Calculated properties

Pd2 Pt3 Zn4 in P-3m1, neutral missing palladium atom, 36-site supercell, all Δμ = 0 relative to the elemental phases by hybrid DFT (HSE06) (remark: doubtful: it includes the strain energy of another functional's geometry) => formation energy 1.41 eV
NaMoO3F in P21/m, (010) surface, 3.7 Å film by HSE06@PBE => ionization potential 9.19 eV